PBEsol predicts that the band of the symmetric Si-H stretch of SiH2 bonded to C and Si (one mode per cell) at the reacting site after the step SiH3CH3(g) → SiH2CH3* + H* (at an adatom and the nearest rest atom (bare Si and bare Si)) on clean Si(111)-2×2 with adatoms (cell area 1.5 nm²) (remark: the product may have lower forms) has a mean length of the stretching bonds of 1.504 Å.
rev-vdW-DF2 predicts that the band of the Si-O stretch of OH bonded to Hf and Si (mixed with the motion of the slab's own bonds; one mode per cell) at the reacting site after the step O-HfCl3* + N2H4 → O-HfCl2(NHNH2)* + HCl (earlier: HfCl4 binds at O-H and loses Cl as HCl) on α-cristobalite SiO2(101) with 4.9 single silanols per nm² (1.6 nm² cell) (remark: the product may have lower forms) has a mean length of the stretching bonds of 1.684 Å.